First-principles data

Compound & Space group & Functional & Calculated VBM–CBM gap [eV] \\
\hline
Ba$_2$CdSi$_2$ & Immm & r2SCAN+rVV10 & 0.00 \\
Ag$_3$O & P$\bar{3}$m1 & DFT-r2SCAN & 0.00 \\